Simulation summary

LiAl2In3S4Se4 (space group P-4) by MS2 (remark: doubtful: it includes the strain energy of another functional's geometry) → mixing enthalpy with respect to P-42m LiIn5S4Se4 and P-42m LiAl5S4Se4 -10.76 meV atom⁻¹